{"formula": "LiMnAs (lithium manganese arsenide)", "sg": "P4/nmm", "xc": "MACE-MPA-0 (machine-learned potential)", "remark": "not the ground state", "cell volume per atom [Å^3/atom]": 16}
{"formula": "Sr2AuO2I", "sg": "R-3m", "xc": "MACE-MPA-0 (machine-learned potential)", "polycrystalline shear modulus in the Voigt-Reuss-Hill approximation [GPa]": 14.75, "Young's modulus E in the Hill approximation [GPa]": 39.41, "second-order elastic constant C11 [GPa]": 65.62, "second-order elastic constant C12 [GPa]": 32.99, "second-order elastic constant C13 [GPa]": 24.76, "second-order elastic constant C33 [GPa]": 64.22}
{"formula": "intermetallic Cr2Ru", "sg": "Fd-3m", "case": "at a pressure of 4.5 GPa", "xc": "LDA", "cell volume per atom [Å^3/atom]": 11}
{"formula": "C4H12Sb10S8", "sg": "P-1", "case": "at 2 GPa", "xc": "HSE06+D3", "remark": "doubtful: the cell isn't fully relaxed", "calculated direct band gap [eV]": 1.571}
{"formula": "PtPd5As (platinum palladium arsenide)", "sg": "P4/mmm", "xc": "GGA-PBEsol", "DOS within ~0.2 eV of EF [states/eV per atom]": 0.707}
{"formula": "AsCl3", "sg": "P21/c", "case": "at 8 GPa", "xc": "LDA", "electron band mass [mₑ]": 1.09}
{"formula": "Au7Cu2", "sg": "C2/m", "xc": "r²SCAN", "cell volume per atom [Å^3/atom]": 16}
{"formula": "Mn3Si", "sg": "Fm-3m", "measured": "ordered moment = 1.7 μB (DO3, for Mn, B site, neutron diffraction)", "xc": "GGA-PBEsol", "remark": "doubtful", "second-order elastic constant C12 [GPa]": 178.4, "second-order elastic constant C44 [GPa]": 145.2, "largest single-site spin moment (m_max) [μB]": 2.240, "Poisson's ratio νH in the Hill approximation": 0.292}